{"compound": "gaseous BH2(NEtMe)", "system": "name: (ethylmethylamino)borane", "method": "ωB97M-V//ωB97X-D3(BJ)", "remark": "not checked against measurements", "AIE [eV]": 9.02}
{"compound": "rutile SnO2", "space_group": "P42/mnm", "system": "C on O's site, charge +4, atom: Sn with 5 O at 1.99 to 2.36 Å and 1 C at 2.35 Å, 2.1 Å from the defect", "method": "HSE06 ΔSCF on r2SCAN geometries", "remark": "such values missed their lab check, which had only other elements; metastable, as the same atoms form a lower defect; a lower, rearranged state exists", "Sn 3d core-level binding energy shift from the defect-free crystal [eV]": 1.50}